crystal & space group & functional & result \\
\hline
Mg2Ga & Cmcm & r²SCAN & zz component of the Ga electric-field-gradient tensor in its principal axis system 4.53 ×10²¹ V/m²; η of the EFG at Ga 0.08; abs(C$_Q$) for Ga 18.7 MHz; highest Ga NQR frequency 9.38 MHz \\
AgBa$_2$Sb$_4$Zn$_3$ & No. 115 & r2SCAN+rVV10 & reflectance at a wavelength of 450 nm 50 %; reflectance at a wavelength of 550 nm 45 %; reflectance at a wavelength of 633 nm 41 %; reflectance at a wavelength of 650 nm 41 % \\
Ca$_2$O$_6$TaTi & No. 12 & r2SCAN+U & abs(C$_Q$) for Ti 35.7 MHz; highest Ti NQR frequency 7.64 MHz; zz component of the Ta electric-field-gradient tensor in its principal axis system 9.44 ×10²¹ V/m²; η of the EFG at Ta 0.77; abs(C$_Q$) for Ta 723 MHz; highest Ta NQR frequency 145 MHz \\
O$_{24}$P$_6$SbTa$_3$ & No. 146 & r²SCAN & splitting of the top two valence bands 1.57 eV \\
NdZnTl & P63/mmc & r²SCAN & reflectance at a wavelength of 450 nm 46 %; reflectance at a wavelength of 550 nm 46 %; reflectance at a wavelength of 633 nm 50 %; reflectance at a wavelength of 650 nm 51 % \\
Cs2Mn(SO4)F3 & P21/c & r2SCAN+U & density-of-states mass of conduction electrons 18 m0; effective density of states in the conduction band at 300 K 2e+21 cm⁻³; E(next same-spin CB) − E(lowest CB) 0.00 eV; m$_h$* 8.9 m0; hole DOS effective mass 7.7 m0; N$_v$ at 300 K 5.3e+20 cm⁻³ \\
AgAuZn$_6$ & No. 187 & r²SCAN & DOS at the Fermi level (SOC included) 0.21 per eV per atom \\
huntite-type B$_4$Cr$_3$O$_{12}$Tb & - & r2SCAN+U & magnetic moment at the chromium sites with 4f moments omitted 2.44 μB \\
Sc2MoMn3 & C2/m & r²SCAN & zz component of the Sc electric-field-gradient tensor in its principal axis system 1.34 ×10²¹ V/m²; η of the EFG at Sc 0.47; abs(C$_Q$) for Sc 7.13 MHz; highest Sc NQR frequency 1.49 MHz; zz component of the Mo electric-field-gradient tensor in its principal axis system -5.59 ×10²¹ V/m²; η of the EFG at Mo 0.67 \\
YCu2P2 & P-3m1 & r²SCAN & atomic volume 17 Å³ per atom \\
KAu(SO4)2 & C2/c & r²SCAN & calculated direct gap E$_g$^dir 1.98 eV; calculated energy gap including spin-orbit interaction 1.97 eV \\
Ir$_2$K$_3$O$_9$Y & No. 194 & r2SCAN shifted to the HSE06 gap & RI (long-wavelength limit) 2.45; ε$_{inf}$ 5.99; refractive index at 589 nm 3.25; Δn(λ → ∞) 0.480; optical anisotropy Δn (589 nm) 1.505; direct optical absorption onset E$_{onset}$ at 1 μm⁻¹ 2.19 eV \\